First-principles data

crystal	symmetry	system	functional	result
ordered MoS₁.₅Te₀.₅	P3m1	+0.75% uniaxial strain along [0001]	DFT-LDA	cell volume per atom 18.7 Å³/atom
MoNbAg₂Al₄	Pmm2	-1.6% biaxial strain in the (100) plane	GGA-PBEsol	a-axis length 3.924 Å; length of lattice vector b 3.861 Å; c lattice constant 8.299 Å; crystal density 6.769 g cm⁻³; average nearest-neighbor distance 2.730 Å; min. Ag–1NN distance 2.700 Å
IrPd₃Si₄	P4mm	-	GGA-PBE	crystal density 9.044 g cm⁻³; average nearest-neighbor distance 2.461 Å; a-axis length 3.366 Å; c lattice constant 10.11 Å; average nearest-neighbor distance at the 6-coordinate Ir site 2.506 Å
MnCdSb₂S₂	Pm	-	GGA-PBEsol	DOS within ~0.2 eV of E_F 0.471 states/eV per atom; spin polarization ratio near the Fermi energy -23.70 %; maximum site-projected spin moment 2.924 μB